DFT results

NaCaYCdF8 (space group I-4m2) by HSE06 hybrid DFT → calculated band gap 7.49 eV